According to DFT (PBEsol), MgCd$_5$S$_2$Te$_4$ (space group P3m1) has a min. optical phonon freq. at Γ (imag. as negative) of 19.05 cm^-1.